Calculated properties

HSE06 run on monoclinic HfO2 (space group P21/c), interstitial F, net spin 2 μB at charge +1 and 1 μB at charge 0, in a metastable form at charge +1 (remark: the same atoms are lower as another defect; from an extrapolated curve; such values missed their lab check) finished: reorganization energy in charge state +1, from the optimized geometry of charge state 0 = 0.99 eV, S (q = +1, from the q = 0 geometry) = 33
HISS run on hafnium silicate (space group I41/amd, #141), interstitial hydrogen atom, total magnetic moment 1 μB for q = 0 and 0 μB for q = -1 (remark: one charge is never the lowest (negative U); such values missed their lab check) finished: reorganization energy in charge state 0, from the optimized geometry of charge state -1 = 2.27 eV, reorganization energy in charge state -1, from the optimized geometry of charge state 0 = 2.89 eV